Calculated properties

formula & symmetry & functional & result \\
\hline
ordered Mg$_{0.75}$Hg$_{0.25}$O & No. 65 & r2SCAN & compression modulus 154 GPa \\
BaLi$_{4}$ & No. 194 & r2SCAN & barium 5d density of states at the Fermi energy per eV per barium atom 1.18 \\
WSc$_{3}$B$_{7}$ & No. 63 & r2SCAN & real dielectric function ε$_{1}$(633 nm) 6.4; optical dielectric constant (imaginary part, 633 nm) 16 \\
GaAgK$_{2}$F$_{6}$ & No. 225 & HSE06 & theoretical energy gap 4.3 eV \\
Sn$_{7}$Cu$_{2}$Ba$_{3}$ & No. 65 & r2SCAN & ΔH$_{f}$ -0.4 eV/atom \\
Mn2FeGe & F-43m & r2SCAN & per-atom electron population of the occupied Ge(4p) states 3.4; band center ε_4p − E$_{F}$ of occupied Ge states -4.24 eV \\
Al$_{4}$AgCu$_{3}$Ca$_{2}$ & No. 115 & r2SCAN & free-carrier plasma energy without interband screening 5.98 eV; unscreened plasma energy (minimum over polarisation directions) 4.54 eV; energy of the lowest-lying plasmon 12.49 eV; −ε′/ε″ (633 nm) 1.1; solar absorptance of an opaque sample 24 %; visible transmittance T$_{vis}$ at a film thickness of 10 nm 37 % \\
Fe$_{4}$LaSr$_{3}$O$_{12}$ & No. 229 & HSE06 & theoretical energy gap 0.0 eV \\